Simulation summary

SnWV4 (space group Cmmm, orthorhombic) was studied in PBEsol, where its atomic volume equals 14.7 Å³/atom. Within PET-MAD-S 1.6 (machine-learned potential), a (101) slab of Al4Ir5Mo (space group P4/mmm, tetragonal) (5.7 Å thick) is found to have a γ_surf of 2.91 J/m^2.